Calculated properties

compound & symmetry & system & theory & Seebeck coefficient at 900 K (doping 1e+18 per cm³) [μV/K] & Seebeck coefficient at 900 K (doping 1e+19 per cm³) [μV/K] & Seebeck coefficient at 900 K (doping 1e+20 per cm³) [μV/K] \\
\hline
CaCuSF & P4/nmm & electron carriers & HSE06+SOC & -513 & -317 & -141 \\